{"compound": "magnesium titanium hydride Mg2TiH6", "space_group": "Immm, no. 71", "method": "r2SCAN", "net spin moment [μB per atom]": 0.00}